{"formula": "Al1 Ga1 N2", "sg": "Pca2₁", "xc": "HSE06@PBE", "calculated direct gap E_g,dir [eV]": 4.352}